DFT results

polar orthorhombic (Pca21) HfO2 with Sn on 18.8% of the cation sites, at zero stress, single quasirandom Hf26Sn6O64 supercell without domain walls, tensor axes: 1 long axis, 3 along P (P = 0 in fluorite)
functional: r²SCAN+rVV10
remark: not checked against measurements
elastic constant C11: 263 GPa
elastic constant C22: 392 GPa
elastic constant C33: 371 GPa
elastic constant C23: 112 GPa
elastic constant C13: 45 GPa
elastic constant C12: 103 GPa

vacancy-compensated Tb-doped Pca2₁ ZrO2, Tb on 6.25% of cation sites and vacancies on 1.56% of O sites, at zero stress, single quasirandom Zr30Tb2O63 supercell without domain walls, tensor axes: 1 long axis, 3 along P (P = 0 in fluorite)
functional: r2SCAN
remark: not checked against measurements
elastic constant C11: 340 GPa
elastic constant C22: 377 GPa
elastic constant C33: 382 GPa
elastic constant C23: 131 GPa
elastic constant C13: 109 GPa
elastic constant C12: 138 GPa

Zr-doped polar orthorhombic (Pca2_1) HfO2 with Zr on 25% of cation sites, the dopants filling adjacent cation planes normal to the polar phase's c axis in turn, zero external stress, Hf24Zr8O64 periodic cell, one domain, index 1 for the long axis and 3 for the polar axis, pointing along P relative to fluorite
functional: HSE06
remark: not checked against measurements
elastic constant C11: 378 GPa
elastic constant C22: 420 GPa
elastic constant C33: 411 GPa
elastic constant C23: 133 GPa
elastic constant C13: 107 GPa
elastic constant C12: 144 GPa

wz-GaN:Mg,Ti with 16.7% Mg and 16.7% Ti as percentages of all cation sites, single-domain, fully relaxed Ga32Mg8Ti8N48 supercell, one special quasi-random structure
functional: r²SCAN+rVV10
remark: not checked against measurements
elastic constant C11: 304 GPa
elastic constant C12: 133 GPa
elastic constant C13: 111 GPa
elastic constant C33: 291 GPa
elastic constant C44: 81 GPa

wurtzite GaN with Zn on 8.33% of the cation sites and Hf on 8.33% of the cation sites, stress-free, one quasi-random Ga40Zn4Hf4N48 cell, single domain
functional: LDA
remark: not checked against measurements
elastic constant C11: 332 GPa
elastic constant C12: 141 GPa
elastic constant C13: 112 GPa
elastic constant C33: 340 GPa
elastic constant C44: 84 GPa

titanium-doped wurtzite Al0.75Sc0.25N (12.5% of the cation sites) with 4.17% compensating cation vacancies, single-domain, fully relaxed Al28Sc12Ti6N48 supercell, one special quasi-random structure
functional: LDA
remark: not checked against measurements
elastic constant C11: 296 GPa
elastic constant C12: 176 GPa
elastic constant C13: 147 GPa
elastic constant C33: 108 GPa
elastic constant C44: 124 GPa

polar orthorhombic (Pca21) HfO2, (111) film at +3% biaxial strain, single domain, axis 1 the long one and 3 along the polarization as counted from fluorite
functional: PBEsol
remark: not checked against measurements
elastic constant C11: 242 GPa
elastic constant C22: 363 GPa
elastic constant C33: 364 GPa
elastic constant C23: 103 GPa
elastic constant C13: 55 GPa
elastic constant C12: 78 GPa

AlN (wurtzite), Er content 25% of cation sites, single-domain, fully relaxed Al36Er12N48 supercell, one special quasi-random structure
functional: r2SCAN
remark: not checked against measurements
elastic constant C11: 294 GPa
elastic constant C12: 134 GPa
elastic constant C13: 119 GPa
elastic constant C33: 264 GPa
elastic constant C44: 90 GPa

Sc/P co-substituted Pca2₁ Hf0.5Zr0.5O2 (Sc on 3.12% of cation sites, P on 3.12% of cation sites), at zero stress, single quasirandom Hf15Zr15ScPO64 supercell without domain walls, tensor axes: 1 long axis, 3 along P (P = 0 in fluorite)
functional: LDA
remark: not checked against measurements
elastic constant C11: 376 GPa
elastic constant C22: 373 GPa
elastic constant C33: 367 GPa
elastic constant C23: 136 GPa
elastic constant C13: 127 GPa
elastic constant C12: 152 GPa

Al0.75Sc0.25N (wurtzite), B content 8.33% of cation sites, single-domain, fully relaxed Al32Sc12B4N48 supercell, one special quasi-random structure
functional: r2SCAN
remark: not checked against measurements
elastic constant C11: 303 GPa
elastic constant C12: 137 GPa
elastic constant C13: 121 GPa
elastic constant C33: 248 GPa
elastic constant C44: 101 GPa

wz-AlN:Zn,Ge with 12.5% Zn and 12.5% Ge as percentages of all cation sites, single-domain, fully relaxed Al36Zn6Ge6N48 supercell, one special quasi-random structure
functional: LDA
remark: not checked against measurements
elastic constant C11: 371 GPa
elastic constant C12: 139 GPa
elastic constant C13: 108 GPa
elastic constant C33: 371 GPa
elastic constant C44: 102 GPa

polar orthorhombic (Pca21) HfO2 with Sr on 6.25% of the cation sites and compensating vacancies on 3.12% of the O sites, (111) film at +2% biaxial strain, one quasi-random Hf30Sr2O62 cell, single domain, axis 1 the long one and 3 along the polarization as counted from fluorite
functional: r2SCAN
remark: not checked against measurements; the polar phase is strongly distorted
elastic constant C11: 257 GPa
elastic constant C22: 352 GPa
elastic constant C33: 365 GPa
elastic constant C23: 101 GPa
elastic constant C13: 68 GPa
elastic constant C12: 84 GPa

GaN (wurtzite), B content 16.7% of cation sites, film orientation (0001), 0% biaxial strain, single quasi-random Ga40B8N48 supercell, mono-domain
functional: r²SCAN+rVV10
remark: not checked against measurements
elastic constant C11: 406 GPa
elastic constant C12: 144 GPa
elastic constant C13: 102 GPa
elastic constant C33: 396 GPa
elastic constant C44: 109 GPa

wurtzite AlN with Mg on 8.33% of the cation sites and Si on 8.33% of the cation sites, (0001) film at -3% biaxial strain, one quasi-random Al40Mg4Si4N48 cell, single domain
functional: r²SCAN+rVV10
remark: not checked against measurements
elastic constant C11: 450 GPa
elastic constant C12: 183 GPa
elastic constant C13: 111 GPa
elastic constant C33: 449 GPa
elastic constant C44: 104 GPa

wz-Al0.67Sc0.33N:Mg,Ti with 8.33% Mg and 8.33% Ti as percentages of all cation sites, single-domain, fully relaxed Al24Sc16Ti4Mg4N48 supercell, one special quasi-random structure
functional: r2SCAN
remark: not checked against measurements
elastic constant C11: 288 GPa
elastic constant C12: 149 GPa
elastic constant C13: 132 GPa
elastic constant C33: 154 GPa
elastic constant C44: 102 GPa

polar orthorhombic Pca2_1 phase of HfO2 with 12.5% of its cations replaced by Y clustered on neighbouring sites and 3.12% of its O sites vacant for charge compensation, zero external stress, Hf28Y4O62 periodic cell, one domain, index 1 for the long axis and 3 for the polar axis, pointing along P relative to fluorite
functional: r²SCAN+rVV10
remark: not checked against measurements
elastic constant C11: 345 GPa
elastic constant C22: 406 GPa
elastic constant C33: 400 GPa
elastic constant C23: 142 GPa
elastic constant C13: 109 GPa
elastic constant C12: 151 GPa